Computed values

Crystal; Space group; Case; Theory; Remark; Result
MgZrTiO5; C2/m; -; rigid-ion Morse (force field); -; K_0 161 GPa
Hg7STe6; I-4m2; neutral Va_{Hg} center (site 1 of 4), pure-element reservoirs, 28-atom supercell; SCAN+rVV10; doubtful: it includes the strain energy of another functional's geometry; ΔE_f 1.79 eV
Ag4Ga3; Cm; -; hybrid DFT (HSE06); -; computed band gap E_g 0.00 eV
caesium hexachloroplumbate(IV) (Cs2PbCl6); P-3m1; (10-10) facet, d_slab = 12.6 Å; N12; -; ionization potential 6.36 eV
Au3Ag5; I-4m2; (100) surface, 10.2 Å film; DFT (r2SCAN); -; computed band gap E_g 0.00 eV
NiAu2; I4/mmm; Pt substituting for Au, 1 in 18; DFT (PBEsol); doubtful; "spin polarization near the Fermi level -7.03 %; M_tot per cell 0.616 μB"
SrCaCoMoO6; I-4; -; PBEsol+DMFT; -; computed band gap E_g 1.44 eV
RhAsP (010); P21/c; d_slab = 11.8 Å; HSEsol; -; computed band gap E_g 0.27 eV
Ga3P2As; Pmn21; neutral P_{i} center, 24-atom host supercell; DFT (r2SCAN); -; max. displacement of host atoms 1.325 angstrom
Ag4Hg2Sn2SeS7; P1; -; hybrid DFT (HSE06); doubtful: it includes the strain energy of another functional's geometry; formation energy referenced to the Pmn21 phases of Ag2HgSnSe4 and Ag2HgSnS4 -0.310 meV per atom
ZrAuCu; P-6m2; -; EAM (force field); -; K_0 120 GPa
MgY2S3; I4/mmm; -; r2SCAN+SOC; doubtful: it includes the strain energy of another functional's geometry; ΔH_f -2.05 eV/atom
tungsten diphosphide (WP2); C2/m; -; hybrid DFT (HSE06); -; electronic density of states near the Fermi level (within about 0.4 eV) 0.224 states/eV per atom
SnZnS2; Cm; free-standing 2D crystal, 1-layer slab; HSE06+D3; doubtful; ionization potential 6.38 eV
Ti2W5; R-3m; Ta_{W} center (next to 6 Ti and 8 W), 2.86% Ta doping; DFT (PBEsol); -; electronic density of states near the Fermi level (within about 0.4 eV) 0.850 states/eV per atom
MgH2OCl2; Pnma; (100) surface, 4.4 Å film; DFT (r2SCAN); -; ionization potential 7.56 eV
ZrMoGe; Pnma; (100) surface, 3.5 Å film; DFT-LDA; -; electron work function 3.72 eV
Sc2Au3In; P-3m1; (10-10) surface, 12.3 Å film; DFT (PBEsol); -; computed band gap E_g 0.00 eV
Cr4Cu2CN; Pmm2; -; DFT (PBEsol); doubtful: the average over energy may be far from the value at the Fermi level itself, and can even change the other way; electronic density of states near the Fermi level (within about 0.4 eV) 0.808 states/eV per atom
platinum monoboride (PtB); P-3m1; (11-20) facet, d_slab = 4.6 Å; MGGAC; doubtful; electron work function 5.19 eV
Bi2Si3O9; P63/m; H_{O} center (next to 2 Si), site fraction 1/18; MACE-MPA-0 (machine-learned potential); -; substitution energy 4.66 eV
Hf3V; Fm-3m; -; DFT (r2SCAN); doubtful; spin polarization near the Fermi level -33.98 %
VSnO4; I41md; -; hybrid DFT (HSE06); -; computed band gap E_g 2.59 eV
K2Na2HgAs2 (11-20); R-3m; d_slab = 8.0 Å; hybrid DFT (HSE06); -; ionization potential 3.39 eV
Ca2LaY (110); P4mm; d_slab = 10.5 Å; DFT (PBEsol); -; electronic density of states near the Fermi level (within about 0.2 eV) 1.500 states/eV per atom
AlB4N5; Imm2; neutral Va_{Al} center, 50-atom host supercell; mBEEF; -; "M_tot per cell 0.999 μB; largest atomic spin magnetic moment 0.311 μB"
HfPtPd2Te8; P3m1; neutral Te_{i} center, pure-element reservoirs, 36-atom supercell; DFT (r2SCAN); -; ΔE_f 1.04 eV
BaSr2Zn4 (100); Immm; d_slab = 11.0 Å; N12; doubtful: it includes the strain energy of another functional's geometry; surface formation energy 0.57 J m-2
La3NTeSe; P21/m; (010) surface, 4.2 Å film; SCAN+rVV10; -; electron work function 2.36 eV
CuAl5; -; (110)-oriented slab, parent-cubic {111} orientation, thickness of about 9 Å, with replacement of the outermost aluminum by gallium; hybrid DFT (HSE06); -; electronic density of states near the Fermi level (within about 0.2 eV) 0.332 states/eV per atom
ZrRhPdAl; I-4m2; -; SCAN+rVV10; -; "electronic density of states near the Fermi level (within about 0.2 eV) 0.304 states/eV per atom; ⟨v_F⟩ 3.182 10⁵ m/s"
Rb2KNb3O9; P3m1; -; MVS; -; average electron effective mass 1.22 m₀